Computed values

Formula  Space group  Case  Functional  Remark  Result
indium aluminum gallium oxide In2AlGaO6  Cm, monoclinic  -  DFT (PBE)  doubtful  harmonic average of the effective mass of holes over crystal directions 3.572 m_0
tungsten molybdenum oxide WMoO6  -  nanosheet  DFT (r2SCAN)  -  harmonic average of the effective mass of holes over crystal directions 1.167 m_0
lead hafnium zirconium oxide Pb2HfZrO6  P4/mmm, tetragonal  -  rSCAN  doubtful  harmonic average of the effective mass of holes over crystal directions 0.768 m_0
Ga2SeS  -  nanosheet, +3% biaxial strain in its plane  PBE+SOC  doubtful  harmonic average of the effective mass of holes over crystal directions 2.411 m_0
TiGeSiO6  P2, monoclinic  -  DFT (r2SCAN)  -  harmonic average of the effective mass of holes over crystal directions 2.547 m_0
Ta2O5 (tantala)  Pbam, orthorhombic  +1.2% shear strain between [100] and [010]  DFT (PBE)  doubtful  harmonic average of the effective mass of holes over crystal directions 4.934 m_0
HfTiO4 (hafnium titanate)  P-42_1m, tetragonal  +1% uniaxial strain along [100], other dimensions held  DFT (PBE)  -  harmonic average of the effective mass of holes over crystal directions 2.656 m_0; strain energy 0.748 meV per atom; tension-positive uniaxial stress 2.498 GPa
Ge8SSe7  Cm  -2.25% uniaxial strain along [010]  rev-vdW-DF2  doubtful  harmonic average of the effective mass of holes over crystal directions 0.415 m_0
hafnium zirconium oxide HfZr3O8  Amm2, orthorhombic  +1% biaxial strain in the (010) plane  DFT (PBEsol)  -  harmonic average of the effective mass of holes over crystal directions 1.204 m_0; strain energy 1.703 meV per atom; direction-averaged in-plane stress σip (positive for tension) 2.791 GPa
cesium lithium lead chloride CsLiPb2Cl6  P4/mmm, tetragonal  -  LAK  -  harmonic average of the effective mass of holes over crystal directions 0.198 m_0
SnHfS3O  Cm, monoclinic  +3.6% uniaxial strain along [010]  DFT (PBE)  -  harmonic average of the effective mass of holes over crystal directions 1.248 m_0; strain energy 9.476 meV per atom; tension-positive uniaxial stress 3.884 GPa
lead titanium hafnium oxide Pb2TiHfO6  P4/mmm, tetragonal  -  DFT (r2SCAN)  -  harmonic average of the effective mass of holes over crystal directions 0.473 m_0
ScGe2SbTe5  P3m1, trigonal  -  GLLB-SC  -  harmonic average of the effective mass of holes over crystal directions 0.121 m_0
indium aluminum nitride In2Al3N5  R3m, rhombohedral  +2% biaxial strain in the (0001) plane, other dimensions held  DFT (LDA)  -  harmonic average of the effective mass of holes over crystal directions 0.497 m_0
Ga2Al2NP3  Pm  -  PBEsol+D3  doubtful  harmonic average of the effective mass of holes over crystal directions 0.304 m_0
Cu3TeS3Cl  R3m, rhombohedral  -  DFT (r2SCAN)  doubtful  harmonic average of the effective mass of holes over crystal directions 0.856 m_0